Computed values

formula; method; remark; energy change on segregation from the lowest-energy site in bulk Ru (negative if energetically favourable) [eV]
O diffusion along the (11-23)[1-100] symmetric tilt grain boundary in hcp Ru; PBEsol; the same calculation in r2SCAN missed its lab check; -1.89